Task: estimate the HSE06-D3(BJ) result for the band of the torsion of OH bonded to Si (mixed with the bend of SeH bonded to Hf; one mode per cell) at the reacting site after the step O-HfCl3* + H2Se → O-HfCl2(SeH)* + HCl (earlier: HfCl4 binds at O-H and loses Cl as HCl) on hydroxylated α-cristobalite SiO₂(101) (single silanols, 4.9 OH/nm²) (1.6 nm² per periodic cell) (remark: not checked against measurements; the product may have lower forms; less sure, as it couples to atoms that were held).
Answer: surface-normal component of the infrared intensity per cell 0.9 km/mol